CaCu4Zn2 (I4/mmm), (101) surface, 11.7 Å film / WC / work function 4.10 eV
Ti₅Zn₂Al (100) surface (I4/mmm), d_slab = 9.9 Å / BEEF-vdW / work function 4.07 eV
CrPdP (P-62m), (10-10) surface, 5.5 Å film / DFT (PBEsol) / work function 4.31 eV
V₄Mo₃ (0001) surface (R-3m), d_slab = 12.4 Å / DFT (PBEsol) / work function 3.92 eV
Ta₂MoGa (110) surface (P4/mmm), d_slab = 9.4 Å / DFT (PBEsol) / work function 4.96 eV
YbAu₂Si₂, (100)-oriented film, slab thickness of about 11 Å / DFT (r2SCAN) / work function 4.46 eV
Ta2NbW3Mo6 (Immm), (001) surface, 20.1 Å film / r2SCAN+SOC / work function 4.61 eV
Ca₃NiIn₃Ge₂ (10-10) surface (P-62m), d_slab = 6.3 Å / SG4 / work function 3.39 eV
CoNi3Cu2 (P-3m1), (0001) surface, 18.2 Å film / hybrid DFT (HSE06) (remark: doubtful) / work function 5.24 eV
InBiO₂ (10-10) surface (P6₃/mmc), d_slab = 14.5 Å / HISS / work function 4.08 eV
PtSbSe (100) surface (Pmn2₁), d_slab = 10.2 Å / DFT (r2SCAN) / work function 4.81 eV
CaP₃, (110)-oriented film, approximately 11 Å thick, with As on the outermost P sites / DFT (r2SCAN) / work function 4.17 eV
Ru₃Ir₂Ni (11-20) surface (P3m1), d_slab = 5.4 Å / hybrid DFT (HSE06) / work function 4.70 eV
Pt₃Sn₄ (110) surface (C2/m), d_slab = 8.0 Å / hybrid DFT (HSE06) / work function 4.62 eV
Ir₈Pt (101) surface (I4/mmm), d_slab = 13.9 Å / MS-B86bl / work function 5.21 eV
TiMoC (11-20) surface (R3m), d_slab = 4.5 Å / DFT (PBEsol) / work function 3.55 eV
HfTi2Sb, (001) film, about 8 Å thick (on the ordered crystal's own axes) / hybrid DFT (HSE06) / work function 4.04 eV
CoSe₂, (100)-oriented film, slab thickness of about 9 Å / DFT (PBEsol) / work function 5.13 eV
Hf2Ni4ZnAl (P-3m1), (10-10) surface, 10.5 Å film / SG4 / work function 3.77 eV
NbF₄ (I4/mmm), atomically thin sheet, thickness of 3 layers / r2SCAN+D3(BJ) / work function 5.22 eV
ScMoC2, (11-20) film, about 8 Å thick (on the ordered crystal's own axes), with Lu for the outermost Sc / hybrid DFT (HSE06) (remark: doubtful) / work function 3.42 eV
CoNi₃ (11-20) surface (P-6m2), d_slab = 3.7 Å / DFT (PBEsol) / work function 4.61 eV
TaIr₅ (010) surface (Cmmm), d_slab = 17.4 Å / DFT-LDA / work function 4.67 eV
NiAlGe (F-43m), (110) surface, 7.9 Å film / DFT (PBEsol) / work function 4.80 eV